First-principles data

formula, symmetry, system, method, result, lab value
Ni2Al3, I4/mmm, -, DFT (r2SCAN), reflectance at 589 nm 58.58 %; refractive index at 589 nm 3.135; extinction coefficient at 589 nm 3.630; refractive index at 193 nm 1.154; extinction coefficient at 193 nm 2.430, -
Ba2CuO3, Immm, -, DFT-PBEsol, reflectance at 589 nm 16.62 %; refractive index at 589 nm 2.266; extinction coefficient at 589 nm 0.451; refractive index at 193 nm 2.195; extinction coefficient at 193 nm 0.702, -
MnNbO6Sr2, Fm-3m, Fm-3m starting geometry, DFT (r2SCAN), reflectance at 589 nm 8.745 %; refractive index at 589 nm 1.838; extinction coefficient at 589 nm 0.045; refractive index at 193 nm 1.382; extinction coefficient at 193 nm 1.052, -
FePtSe, P-3m1, -, rev-vdW-DF2, reflectance at 589 nm 54.55 %; refractive index at 589 nm 3.115; extinction coefficient at 589 nm 3.237; refractive index at 193 nm 1.794; extinction coefficient at 193 nm 2.011, -
Mo2FeB2, P4/mbm, +1.6% biaxial strain in the (110) plane, mBEEF, reflectance at 589 nm 57.19 %; refractive index at 589 nm 3.485; extinction coefficient at 589 nm 3.528; refractive index at 193 nm 1.794; extinction coefficient at 193 nm 2.584, -
AsGaIn2P2, Immm, -, TASK, reflectance at 589 nm 41.08 %; refractive index at 589 nm 4.176; extinction coefficient at 589 nm 1.249; refractive index at 193 nm 0.866; extinction coefficient at 193 nm 2.180, -
Co5Hf4Mg, P4/mmm, -, DFT-PBEsol, reflectance at 589 nm 52.27 %, -
MgZnGa2Al2O8, Imm2, -0.5% biaxial strain in the (001) plane, G0W0+BSE, reflectance at 589 nm 9.030 %; refractive index at 589 nm 1.859, -
BiO4Sc, Cmmm, "+1% equibiaxial strain in (010), other strain components zero", DFT-PBEsol, reflectance at 589 nm 21.59 %; refractive index at 589 nm 2.616; extinction coefficient at 589 nm 0.519; refractive index at 193 nm 1.948; extinction coefficient at 193 nm 1.496, -
SbTeSe3, P21/m, at 6 GPa, DFT-PBEsol, reflectance at 589 nm 62.95 %; refractive index at 589 nm 4.422; extinction coefficient at 589 nm 4.283; refractive index at 193 nm 1.115; extinction coefficient at 193 nm 1.893, -
AsFe, I4_1md, -, rev-vdW-DF2, reflectance at 589 nm 47.16 %; refractive index at 589 nm 2.802; extinction coefficient at 589 nm 2.599; refractive index at 193 nm 1.183; extinction coefficient at 193 nm 2.772, -
Al4CO4, Cmc2_1, +2.25% [010]/[100] shear strain, G0W0+BSE, reflectance at 589 nm 8.756 %; refractive index at 589 nm 1.841, "unstrained Al4CO4 (orthorhombic): refractive index = 1.985 (at 589 nm, least principal value)"